First-principles data

r2SCAN on r2SCAN+rVV10 geometries gives a surface Hf atom (bonded to 3 O and 3 F, and to Cl of the adsorbate; 2.2 Å below the adsorbate-free surface's top heavy atom) beside intact adsorbed SiMe3Cl on fluorinated monoclinic HfO2(-111), with 18.3 F per nm² (coverage 0.76 per nm²) (remark: the surface is metastable, as it has a lower form; a bond of the surface opens) a ground-state partial charge on Hf from Bader analysis of 2.65 e and a Bader charge of Hf with the core hole (hole charge included) of 2.81 e.